{"compound": "Al2Se3", "space_group": "Pna2_1, #33", "system": "under uniaxial strain of +1.6% in the [100] direction", "method": "PET-OMAD-S+D3(BJ) (machine-learned potential)", "E(ε) − E(0) [meV per atom]": 1.558, "σ (uniaxial, tension positive) [GPa]": 1.489}
{"compound": "chalcopyrite CdSnAs2", "system": "(001) plane strained biaxially by -1.5%", "method": "GGA-PBEsol", "E(ε) − E(0) [meV per atom]": 2.821, "average in-plane stress (σ_xx + σ_yy)/2 (tensile > 0) [GPa]": -1.029}
{"compound": "TiTeSe2", "space_group": "Pm", "system": "+3.6% uniaxial strain along [100], other dimensions held", "method": "r2SCAN+D3(BJ)", "remark": "doubtful", "E(ε) − E(0) [meV per atom]": 8.911}
{"compound": "CeGa", "space_group": "Cmcm, #63", "system": "(001) plane strained biaxially by +1%", "method": "PET-OMat-S (machine-learned potential)", "E(ε) − E(0) [meV per atom]": 1.457, "average in-plane stress (σ_xx + σ_yy)/2 (tensile > 0) [GPa]": 0.896}